LaFe2Ga (P63/mmc) / DFT (PBEsol) (remark: without LO-TO splitting) / highest zone-center phonon: 302 cm-1
Ni3AgInBi (P-6m2) / DFT (PBEsol) (remark: without LO-TO splitting) / highest zone-center phonon: 203 cm-1